Calculations on AgZn15 (space group P-6m2) with r2SCAN meta-GGA yield an unscreened Drude plasma energy of 7.31 eV, a minimum unscreened plasma energy over polarizations of 6.97 eV, a lowest plasmon energy of 11.80 eV, a plasmonic quality factor −ε1/ε2 at 633 nm of 0.41, an αs (opaque sample) of 22 % and a daylight transmittance of a 10 nm film of 7 %.